Simulation summary

Crystal	Space group	Case	Functional	Remark	Result
MnSc2O4	Fd-3m	-	r2SCAN	-	theoretical E$_{gap}$ 2.75 eV
Mg$_{2}$AgGa$_{3}$	No. 63	-	r2SCAN	-	cell volume per atom 18.2 A^3/atom
CaPt$_{2}$Zn$_{4}$	No. 136	-	PBEsol	-	modulus of elasticity in shear 28 GPa; E 78 GPa
TaNb	Cmmm	(100) surface	r2SCAN	on (100), next to Nb and Ta	energy of dissociatively adsorbed CH$_{4}$ with adjacent fragments, using the r²SCAN functional -0.62 eV
In$_{2}$SbP	No. 122	-	r2SCAN	-	crystallographic density D$_{x}$ 5.28 g/cm³; decomposition energy (negative if stable) 26 meV atom⁻¹; cohesive energy 2.97 eV per atom
Ruddlesden-Popper Ba$_{2}$ZrO$_{4}$	No. 139	As$_{\mathrm{i}}$	r2SCAN	with one O atom pushed out of its site	As binding energy (one added atom) -3.84 eV; effective volume of one added arsenic atom 28.3 Å³
LaScCu4	P6/mmm	(0001) surface	r²SCAN+rVV10	-	surface energy γ 1.42 J/m²
Cu$_{2}$CdGeTe$_{3}$Se	No. 8	(010) slab	RPBE	relaxed again to a volume 9% larger than its try's	energy of adsorption of CO (GGA-RPBE) -0.58 eV
SrHfAs$_{2}$	No. 166	-	r2SCAN	-	modulus of elasticity in shear 51 GPa; E 124 GPa
wurtzite-stannite CZGS (1 2 0) surface	-	-	r²SCAN+rVV10	-	surface energy γ 0.50 J/m²
LiGe$_{2}$N$_{3}$	No. 36	-	r²SCAN+rVV10	-	crystallographic density D$_{x}$ 4.90 g/cm³; decomposition energy (negative if stable) -123 meV atom⁻¹; cohesive energy 4.53 eV per atom
SrZn$_{2}$As$_{2}$	No. 164	-	HSE06	-	theoretical E$_{gap}$ 1.14 eV
Sc3Te	Cmcm	-	PBEsol	-	compression modulus 71 GPa
MgNiSiO$_{4}$ olivine	-	(100) slab	r²SCAN+U	-	VBM depth below vacuum 6.15 eV
Pb$_{4}$SeS$_{3}$	No. 166	-	r2SCAN	-	modulus of elasticity in shear 31 GPa; E 79 GPa
YTiNi	No. 129	-	r2SCAN	-	modulus of elasticity in shear 35 GPa; E 92 GPa